| Crystal | Symmetry | System | Method | Remark | Result |
|---|---|---|---|---|---|
| monoclinic (P21/c) ZrO2 with Sb on 6.25% of the cation sites and compensating vacancies on 1.56% of the O sites | - | stress-free, one quasi-random Zr30Sb2O63 cell | DFT-r2SCAN | not checked against measurements | energy relative to the polar o-phase (Pca2_1) -34.6 meV per formula unit |
| amorphous SiO2 with 4.1×10¹⁴ OH/cm² | - | MoO2Cl2 adsorbed on a full inhibitor layer of 1,2,4-triazole (bound by triazole + OH* → C2H2N3* + H2O; 3.4 per nm²), 1.45 nm² cell | transition-state theory on HSE06-D3(BJ)//r²SCAN+rVV10 | not checked against measurements; one patch of a glass that a learned potential made; the slab has a lower form; with estimated vibrations | activation energy of non-dissociative desorption at 400 °C (Arrhenius) 1.00 eV; base-10 logarithm of the rate constant for desorption of the intact molecule in s⁻¹ at 250 °C 7.6; base-10 logarithm of the rate constant for desorption of the intact molecule in s⁻¹ at 400 °C 9.8; base-10 logarithm of the rate constant for desorption of the intact molecule in s⁻¹ at 550 °C 11.2 |
| amorphous 4:1:1 indium-gallium-zinc oxide | - | In atom (bonded to 5 O; 3.82 Å from the defect) at an O vacancy (charge 0; the missing O was bonded to 4 In; nearest metals In at 1.7 Å, In at 1.9 Å, In at 2.4 Å, In at 2.7 Å and In at 3.5 Å) | HSE06 on r²SCAN geometries | such values missed their lab check, which had only other elements; a learned potential made the glass | ¹¹⁵In nuclear quadrupole coupling constant (C_Q) -126 MHz |
| adsorbate-free Cu(111) | - | surface Cu atom (bonded to 9 Cu, and to S of the adsorbate; 0.1 Å above the adsorbate-free surface's top heavy atom; one of 3 alike) beside reacted COS (split into CO (on Cu) and S (on Cu)), coverage 1.14 per nm² | r²SCAN ΔSCF on r²SCAN+rVV10 geometries | its lab check passed, but had no case like this; other products may be lower | Cu 2p3/2 core-level binding energy relative to EF (calibrated against one experimental peak) 932.72 eV; Cu 2p3/2 CLS relative to the substrate component -0.09 eV; Cu 2p3/2 CLS in the initial-state approximation, relative to the substrate peak 0.01 eV; Cu 2p3/2 core-level shift from the substrate line (final-state part only) -0.10 eV |
| (211) Al surface | Fm-3m | 15.5 Å slab, relaxed in the 1×1 cell, cut between atomic planes 0.81 Å apart, for the Al atom 0.77 Å below the outermost atom | DFT-r2SCAN | - | outward relaxation relative to the bulk-terminated position -0.05 Å; displacement parallel to the surface from the ideal bulk site 0.01 Å; q_Bader 0.00 e; nearest-neighbour Al-Al distance 2.768 Å |
| HCl(aq) + Y(OH)2(OHf(OH)3)(H2O)(aq) → HfCl(OH)3(aq) + Y(OH)3(H2O)(aq) | - | undissociated molecules at 1 mol/L in pure water, no explicit solvent | PBE0-D3(BJ)/SMD//B3LYP-D4 | checked against only a few measurements | Gibbs free energy of reaction at 25 °C -30.9 kJ/mol |
| Mo | Im-3m | F_i diffusion, path: the lowest for long-range travel | DFT-PBEsol | this method missed its lab check | lowest principal value of the migration dipole tensor, P_saddle − ⟨P_ground⟩ with the ground state averaged over its orientations (positive when it dilates the lattice) -6.4 eV; middle eigenvalue of ΔP = P_saddle − ⟨P_ground state⟩, with ⟨ ⟩ the average over orientations (positive for lattice expansion) 1.2 eV; max. principal value of the migration dipole tensor, transition state minus orientational average of the ground state (> 0 for expansion) 5.5 eV |
| bond scission of adsorbed CH3CH2CH2C that gives CH3CH2CHC* and H* on nickel (111) | - | - | harmonic transition-state theory on RPBE//rev-vdW-DF2 | - | log10 k_fwd (s⁻¹) at 200 °C 4.1; log10 k_fwd (s⁻¹) at 300 °C 5.7; log10 k_fwd (s⁻¹) at 400 °C 6.8; log10 of the backward rate constant in site⁻¹ s⁻¹ at 300 °C and unit coverages 7.0 |